Computed values

With HSE06-D3(BJ)//r²SCAN+rVV10, we obtain for the reaction SiH2I2(g) → SiH2I* + I* (dissociative adsorption) at two neighbouring rebonded atoms at a step's foot (bare Si and bare Si) on H-covered Si(001)-(2×1) with rebonded SB step edges, apart from the reacting sites (4.73 nm² simulation cell) (remark: not checked against measurements) an adsorption energy before reaction (negative if bound) of -0.91 eV and a reaction energy (from the separated reactants to the product) of -3.21 eV.